First-principles data

SOGGA gives the (11$\bar{2}$0) surface plane of hexagonal LaRhGa in P6$_3$/mmc (t$_{film}$ = 6.5 Å) (remark: doubtful: it includes the strain energy of another functional's geometry) a specific surface energy of 1.45 J m-2. PBEsol predicts that the (101) surface of Cu2ZnCl4 in I-42m (4.7 Å film) has a calculated direct band gap of 2.198 eV. MS-B86bl gives monoclinic VH$_4$O$_2$ICl in Cm (remark: not the ground state; doubtful: it relaxed to a cell whose proportions differ from the given one's by over 8%) an electron effective mass of 1.61 mₑ. HSE06 predicts that the (11$\bar{2}$0) surface plane of trigonal Pd$_2$Ni$_2$AgIn$_5$ in P3m1 (t$_{film}$ = 4.4 Å) has a calculated band gap of 0.00 eV. PBEsol gives a neutral $\mathrm{N_{i}}$ center in tetragonal Ba$_3$Pd$_4$Au$_4$ in I$\bar{4}$2m (33-site supercell) a maximum atomic displacement in the host lattice of 0.360 Å. HSE06 gives tetragonal Pt$_2$CuIn in I4/mmm an electronic density of states near the Fermi level (within about 0.4 eV) of 0.232 states/eV per atom. LDA predicts that BaSrPt2Pb6 in Amm2 has a mean atomic volume of 28.5 Å³ per atom. PBEsol gives Na2BaSiSe4 in I-42m a heat of formation of -1.16 eV/atom. r2SCAN gives the (100) surface plane of orthorhombic HfNb$_3$CN$_2$ in Imm2 (t$_{film}$ = 11.0 Å) an average nearest-neighbour interatomic distance of 2.139 Å, a film thickness (nucleus to nucleus) of 9.166 Å and a shortest interatomic contact of 2.068 Å. HISS predicts that P substituting for Te in CuCo2Te4 in I41/amd (1 in 16) has an electronic density of states near the Fermi level (within about 0.4 eV) of 0.238 states/eV per atom. PBEsol predicts that the (001) surface of RbPO3 in P21/c (12.0 Å film) has a conduction band minimum below the vacuum level of 1.19 eV. LDA gives the (010) surface plane of monoclinic ordered LiBr$_{0.5}$I$_{0.5}$ in Cm (t$_{film}$ = 10.8 Å) a conduction band minimum below the vacuum level of 2.16 eV.